First-principles data

## Mo(110) with half a monolayer of O adsorbed at three-fold hollows in a (2×1) pattern, Al atom (in C2H6Al; bonded to 2 C, and to 2 O of the surface) of reacted AlMe3 (split into C2H6Al (on O) and CH3 (on Mo)), adsorbate coverage of 0.89 per nm²
RPBE ΔSCF on r²SCAN+rVV10 geometries results
remark: not checked against measurements; other products may be lower
core-level Al 2p3/2 binding-energy shift (relative to Al bonded to 3 C in gaseous AlMe3, after adding the adsorbate-free surface's work function): -1.17 eV

## the gas-phase dissociative ionization e⁻ + TaCl4(OPh) → TaCl4⁺ + OPh + 2 e⁻
PBE0-D3(BJ)//ωB97X-D3(BJ) results
remark: not checked against measurements
thermodynamic threshold (T = 0 K): 10.35 eV

## initially bare (110) surface of rutile TiO2 after exchanging 2.6 oxygen atoms per square nanometer for 2 fluorine atoms apiece, surface unit cell of 1.15 nm²
r²SCAN+rVV10 results
remark: sensitive to the slab's thickness
HOMO level of the slab's upper half relative to vacuum: -8.57 eV
E_LUMO − E_vac for the upper half of the slab: -5.96 eV

## SiH3Cl on the Ni/Si-terminated (111) facet of NiSi after preadsorption of 1.9 Cp rings per nm², 1.54 nm² surface supercell
rev-vdW-DF2 results
remark: this method missed its lab check on clean surfaces; an adsorbed state may be short-lived; the clean surface's cell may differ in width
adsorption energy penalty vs. the clean surface (positive = weaker binding): -0.09 eV

## gas-phase reaction GaH3 + H2O → GaH2(OH) + H2
PBE0-D3(BJ) results
remark: not checked against measurements
ΔH_rxn at 298 K: -48.5 kJ/mol
entropy of reaction at 298 K and 1 bar: -14 J/(mol K)

## hydroxylated α-phase Al2O3(0001) with 15.3 bridging OH per nm², after replacing 5.1 OH per nm² with Br, surface unit cell of 1.37 nm²
HSE06//r²SCAN+rVV10 results
remark: a rebuilt layer, which a real surface needn't reach
vacuum potential energy step change from the unmodified surface, relative to the deep-slab potential: 3.83 eV

## CH2CCCCH2 adsorbed on Co/Si-terminated CoSi2(110)
detailed balance with unit sticking on RPBE//rev-vdW-DF2 results
remark: the same calculation in rev-vdW-DF2 missed its lab check on binding energies
common logarithm of the desorption rate coefficient k_des in s⁻¹ at 200 °C: 0.5
common logarithm of the desorption rate coefficient k_des in s⁻¹ at 300 °C: 3.9
common logarithm of the desorption rate coefficient k_des in s⁻¹ at 400 °C: 6.2

## the gas-phase dissociation YCl2(SMe)⁺ → YCl(SMe)⁺ + Cl
ωB97M-V//ωB97X-D3(BJ) results
remark: not checked against measurements
0 K dissociation energy: 2.89 eV